At the AMSET, without screening, in r2SCAN with spin-orbit coupling level, CsGaP2 (P21, #4) (temperature: 900, carriers: holes, doping: 19) shows a μp at 900 K from AMSET of 1 cm²/Vs, an AMSET-predicted Seebeck coefficient α at nh = 10¹⁹ cm⁻³ and T = 900 K of 643 uV/K and a (S²σ)_max for hole doping (AMSET, T = 900 K) of 11.2 μW/(cm K²).
According to AMSET without the carriers' screening of phonons (r2SCAN's bands fitted to HSE06's, with spin-orbit coupling), Mg7Si2Bi2 (R-3m, #166) (temperature: 900, bands: hse06, carriers: holes, doping: 19) has a μp at 900 K from AMSET of 26 cm²/Vs, a μh (AMSET, 900 K, second-best axis) of 35 cm²/Vs, a POP share of the total hole scattering rate at 900 K (pure crystal) of 88 %, a polar optical phonon scattering rate of holes in the pure crystal at 900 K of 108.3 per ps, a hole drift mobility μ computed using AMSET at a carrier density of 10¹⁹ cm⁻³ and 900 K of 25 cm²/Vs and a hole conductivity σp from AMSET (10¹⁹ holes/cm³, 900 K) of 403 S/cm.
At the AMSET without the carriers' screening of phonons (r2SCAN's bands fitted to HSE06's, with spin-orbit coupling) level, LiGa6Si (Imma, #74) shows a μp at 900 K from AMSET of 64 cm²/Vs, a (S²σ)_max for hole doping (AMSET, T = 900 K) of 48.5 μW/(cm K²), an AMSET-predicted Seebeck coefficient α at nh = 10¹⁹ cm⁻³ and T = 900 K of 436 uV/K, a dimensionless figure of merit at 900 K, optimized over hole concentration, for an assumed phonon thermal conductivity of 2.03, a μh (AMSET, 900 K, second-best axis) of 57 cm²/Vs and a polar optical phonon scattering rate of holes in the pure crystal at 900 K of 52.8 per ps.
According to AMSET without the carriers' screening of phonons (r2SCAN's bands fitted to HSE06's, with spin-orbit coupling), Si2TeS (P1) (temperature: 900, bands: hse06, carriers: holes, doping: 19) has a μp at 900 K from AMSET of 7 cm²/Vs, a μh (AMSET, 900 K, second-best axis) of 4 cm²/Vs, a POP share of the total hole scattering rate at 900 K (pure crystal) of 85 %, a polar optical phonon scattering rate of holes in the pure crystal at 900 K of 185.4 per ps, a hole drift mobility μ computed using AMSET at a carrier density of 10¹⁹ cm⁻³ and 900 K of 7 cm²/Vs and a hole conductivity σp from AMSET (10¹⁹ holes/cm³, 900 K) of 11 S/cm.
At the AMSET without the carriers' screening of phonons (r2SCAN's bands fitted to HSE06's, with spin-orbit coupling) level, La3Au3BiSb3 (R3c, #161) (temperature: 900, bands: hse06, carriers: holes, doping: 19) shows a μp at 900 K from AMSET of 20 cm²/Vs, a μh (AMSET, 900 K, second-best axis) of 20 cm²/Vs, a POP share of the total hole scattering rate at 900 K (pure crystal) of 95 %, a polar optical phonon scattering rate of holes in the pure crystal at 900 K of 56.7 per ps, a hole drift mobility μ computed using AMSET at a carrier density of 10¹⁹ cm⁻³ and 900 K of 18 cm²/Vs and a hole conductivity σp from AMSET (10¹⁹ holes/cm³, 900 K) of 38 S/cm.
At the AMSET without the carriers' screening of phonons (r2SCAN's bands fitted to HSE06's, with spin-orbit coupling) level, YBi3Te6 (R-3m, #166) (temperature: 900, bands: hse06, carriers: holes, doping: 19) shows a μp at 900 K from AMSET of 4 cm²/Vs, a μh (AMSET, 900 K, second-best axis) of 5 cm²/Vs, a POP share of the total hole scattering rate at 900 K (pure crystal) of 91 %, a polar optical phonon scattering rate of holes in the pure crystal at 900 K of 291.7 per ps, a hole drift mobility μ computed using AMSET at a carrier density of 10¹⁹ cm⁻³ and 900 K of 4 cm²/Vs and a hole conductivity σp from AMSET (10¹⁹ holes/cm³, 900 K) of 10 S/cm.
According to AMSET without the carriers' screening of phonons (r2SCAN's bands fitted to HSE06's, with spin-orbit coupling), Sr7Sn2Bi2 (R-3m, #166) (temperature: 900, bands: hse06, carriers: holes, doping: 19) has a μp at 900 K from AMSET of 1 cm²/Vs, a μh (AMSET, 900 K, second-best axis) of 1 cm²/Vs, a POP share of the total hole scattering rate at 900 K (pure crystal) of 85 %, a polar optical phonon scattering rate of holes in the pure crystal at 900 K of 506.7 per ps, a hole drift mobility μ computed using AMSET at a carrier density of 10¹⁹ cm⁻³ and 900 K of 1 cm²/Vs and a hole conductivity σp from AMSET (10¹⁹ holes/cm³, 900 K) of 1 S/cm.
According to AMSET without the carriers' screening of phonons (r2SCAN's bands fitted to HSE06's, with spin-orbit coupling), Na3HTe (Pm-3m, #221) (temperature: 900, bands: hse06, carriers: holes, doping: 19) has a μp at 900 K from AMSET of 1 cm²/Vs, a μh (AMSET, 900 K, second-best axis) of 1 cm²/Vs, a POP share of the total hole scattering rate at 900 K (pure crystal) of 94 %, a polar optical phonon scattering rate of holes in the pure crystal at 900 K of 1071.6 per ps, a hole drift mobility μ computed using AMSET at a carrier density of 10¹⁹ cm⁻³ and 900 K of 1 cm²/Vs and a hole conductivity σp from AMSET (10¹⁹ holes/cm³, 900 K) of 2 S/cm.
At the AMSET without the carriers' screening of phonons (r2SCAN's bands fitted to HSE06's, with spin-orbit coupling) level, Bi2SeS2 (R3m, #160) shows a μp at 900 K from AMSET of 8 cm²/Vs, a (S²σ)_max for hole doping (AMSET, T = 900 K) of 11.9 μW/(cm K²), an AMSET-predicted Seebeck coefficient α at nh = 10¹⁹ cm⁻³ and T = 900 K of 240 uV/K, a dimensionless figure of merit at 900 K, optimized over hole concentration, for an assumed phonon thermal conductivity of 0.64, a μh (AMSET, 900 K, second-best axis) of 10 cm²/Vs and a polar optical phonon scattering rate of holes in the pure crystal at 900 K of 289.3 per ps.
At the AMSET without the carriers' screening of phonons (r2SCAN's bands fitted to HSE06's, with spin-orbit coupling) level, Ge2As3P (Cm) (temperature: 900, bands: hse06, carriers: holes, doping: 19) shows a μp at 900 K from AMSET of 90 cm²/Vs, a μh (AMSET, 900 K, second-best axis) of 86 cm²/Vs, a POP share of the total hole scattering rate at 900 K (pure crystal) of 76 %, a polar optical phonon scattering rate of holes in the pure crystal at 900 K of 22.2 per ps, a hole drift mobility μ computed using AMSET at a carrier density of 10¹⁹ cm⁻³ and 900 K of 57 cm²/Vs and a hole conductivity σp from AMSET (10¹⁹ holes/cm³, 900 K) of 91 S/cm.
According to AMSET without the carriers' screening of phonons (r2SCAN's bands fitted to HSE06's, with spin-orbit coupling), Ag2MgGeS4 (I-42m, #121) (temperature: 900, bands: hse06, carriers: holes, doping: 19) has a μp at 900 K from AMSET of 2 cm²/Vs, a μh (AMSET, 900 K, second-best axis) of 2 cm²/Vs, a POP share of the total hole scattering rate at 900 K (pure crystal) of 89 %, a polar optical phonon scattering rate of holes in the pure crystal at 900 K of 346.7 per ps, a hole drift mobility μ computed using AMSET at a carrier density of 10¹⁹ cm⁻³ and 900 K of 2 cm²/Vs and a hole conductivity σp from AMSET (10¹⁹ holes/cm³, 900 K) of 3 S/cm.
According to AMSET without the carriers' screening of phonons (r2SCAN's bands fitted to HSE06's, with spin-orbit coupling), Sn3As4 (P-43m, #215) (temperature: 900, bands: hse06, carriers: holes, doping: 19) has a μp at 900 K from AMSET of 40 cm²/Vs, a μh (AMSET, 900 K, second-best axis) of 40 cm²/Vs, a POP share of the total hole scattering rate at 900 K (pure crystal) of 61 %, a polar optical phonon scattering rate of holes in the pure crystal at 900 K of 39.2 per ps, a hole drift mobility μ computed using AMSET at a carrier density of 10¹⁹ cm⁻³ and 900 K of 34 cm²/Vs and a hole conductivity σp from AMSET (10¹⁹ holes/cm³, 900 K) of 55 S/cm.